Computed values

* cubic Y2O3, N substitutional on O, charge +3, spin 1, about C1 symmetry, nucleus: Y with 5 O at 2.15 to 2.38 Å and 1 N at 2.45 Å, 2.45 Å from the atom with the most spin: DD-PBE0 on HSE06 geometries (remark: this charge is never the stable one; the isotropic part lacks core polarization) ⁸⁹Y isotropic hyperfine coupling constant 4.39 MHz, A_dip(⁸⁹Y) (A∥ = A_iso + 2A_dip) -2.19 MHz